Simulation summary

r2SCAN predicts that Y<sub>2</sub>Cu<sub>2</sub>Al in Immm, no. 71 has a free-carrier plasma frequency of 4.18 eV, a √⟨v_F²⟩ of 4.47 ×10⁵ m/s, a product of electrical resistivity ρ and carrier mean free path λ of 13.6 ×10⁻¹⁶ Ω m², a minimum plasma frequency of 3.43 eV, a highest plasma frequency ω<sub>p</sub> in any direction of 4.79 eV and a resistivity–mean free path product along the best axis of 10.7 ×10⁻¹⁶ Ω m². r2SCAN predicts that Ba<sub>5</sub>Ga<sub>5</sub>Pb in P-6m2, no. 187 has a ħω_p (intraband, unscreened) of 2.42 eV, a minimum Drude plasma frequency over polarization directions of 1.91 eV, a lowest plasmon energy of 10.02 eV, a percentage of solar radiation absorbed by an opaque slab of 49 %, a light transmittance τ<sub>v</sub> of a 10 nm layer of 25 % and a width of the energy range where the principal components of Re ε differ in sign of 0.00 eV. r2SCAN gives BaIrGe in P213 a density of states at the Fermi energy including spin-orbit interaction of 0.67 per eV per atom. r2SCAN predicts that Mn5Si3-type Zr<sub>5</sub>Si<sub>3</sub> has a shear modulus of 88.4 GPa, a modulus of elasticity in tension of 217 GPa, a Poisson coefficient of 0.23, a density ρ of 5.82 g/cm^3, a B of 132 GPa and an A<sub>U</sub> of 0.05. Experimentally, it has a Young's modulus of 220 GPa and a density of 5.99 g/cm³. r²SCAN+rVV10 gives PbTe in Cmcm, no. 63 a m<sub>h</sub>* along a of 0.11 m_e, a hole effective mass along the c axis of 0.19 m_e and a b-axis hole effective mass of 1.9 m_e. As measured, PbTe (halite, Fm-3m) has a hole mass of 0.14 m_e (density-of-states) and a hole mass of 0.2 m_e (300 K). r2SCAN predicts that Nb<sub>4</sub>Ru<sub>5</sub>In in P4/mmm, no. 123 has a lightness (L*) of 80, an a* (CIELAB colour) of -1, a CIELAB b* of -2 and a CIELAB chroma of 2. r2SCAN predicts that Sn-119 Moessbauer spectrometry of Rh<sub>4</sub>Sn<sub>3</sub>Bi in Pm, no. 6 has an average Mössbauer isomer shift (IS) referenced to CaSnO<sub>3</sub> or SnO<sub>2</sub> of 1.75 mm/s. r2SCAN gives NiZn<sub>2</sub>In in Cmcm, no. 63 a ħω_p (intraband, unscreened) of 5.89 eV, a minimum Drude plasma frequency over polarization directions of 4.67 eV, a lowest plasmon energy of 12.71 eV, a LSPR quality factor −ε′/ε″ (λ = 633 nm) of 0.28, a percentage of solar radiation absorbed by an opaque slab of 32 % and a light transmittance τ<sub>v</sub> of a 10 nm layer of 17 %.